Simulation summary

Calculations on rock salt InSe (space group Fm-3m) with LDA yield a mean density of states in a window of roughly ±0.4 eV centred on EF of 0.461 states/eV per atom.
Calculations on YLuBi2O8 (space group P-1) (superlattice with 2/2 periodicity) with DD-RSH-CAM+SOC (remark: doubtful: the result may owe much to the strain of another method's geometry) yield a calculated E_gap of 3.4 eV.